Computed values

strontium iron zirconium oxide Sr₃Fe₂ZrO₉ (space group P3̄m1) by r2SCAN+U -> absorption cross section per unit volume of a small sphere in water from 400 to 700 nm 11 μm²/μm³, absorption cross section per unit volume of a small sphere in water from 700 to 1350 nm 13 μm²/μm³
cobalt nickel gold nitride CoNi₂AuN (space group P4/mmm) by r2SCAN -> absorption cross section per unit volume of a small sphere in water from 400 to 700 nm 16 μm²/μm³, absorption cross section per unit volume of a small sphere in water from 700 to 1350 nm 6.5 μm²/μm³
intermetallic Zr₉Ni₁₁ (space group I4/m) by r2SCAN -> absorption cross section per unit volume of a small sphere in water from 400 to 700 nm 13 μm²/μm³, absorption cross section per unit volume of a small sphere in water from 700 to 1350 nm 5.4 μm²/μm³
CaCoRuP2 (space group I-4m2) by r2SCAN -> absorption cross section per unit volume of a small sphere in water from 400 to 700 nm 20 μm²/μm³, absorption cross section per unit volume of a small sphere in water from 700 to 1350 nm 6.9 μm²/μm³